CsGeSe2 (C2/m, No. 12) | r2SCAN+rVV10 | net magnetization: 0.0 μ_B/atom
Y4CN (Imma, No. 74) | anisotropic Eliashberg theory in r2SCAN | anisotropic Eliashberg Tc (r2SCAN, with any spin-orbit correction): 0.0 K
Be4AlPSe4 (Cmc21, No. 36) | r2SCAN with the gap of HSE06, with independent particles | largest principal refractive index at 450 nm: 2.64
V3Ir2Pt (P4/mmm) | r2SCAN meta-GGA | formation energy per atom: -0.6 eV/atom
YB (R-3m, No. 166) | r2SCAN+rVV10 | bulk elastic modulus: 84 GPa
Li3Nb2VMoRu4Ge4 (Cm, No. 8), temperature: 300 | Boltzmann equation in PET-MAD, on a structure that the potential relaxed and DFT didn't | Tr(κL)/3 at 300 K (BTE, ML interatomic potential): 13.20 W/m·K | highest principal lattice thermal conductivity at 300 K from the Peierls–Boltzmann equation with a machine-learned force field: 14.30 W/m·K | κL along the lowest-κ direction at 300 K (MLIP, BTE): 12.52 W/m·K | ratio of maximum to minimum directional lattice thermal conductivity at 300 K from the Boltzmann transport equation with a machine learning interatomic potential: 1.14 | average lattice thermal conductivity without isotope scattering at 300 K from the Boltzmann transport equation with a machine-learned interatomic potential: 14.03 W/m·K | MLIP-BTE average phonon linewidth normalized by frequency at 300 K: 0.43 %
(NO)2(B2F7)(BF4) (C2, No. 5) | HSE06 hybrid DFT | calculated energy gap: 4.5 eV
Tb6IrSe5 (C2/m, No. 12), (11-1) slab | r2SCAN meta-GGA | surface energy: 0.8 J/m2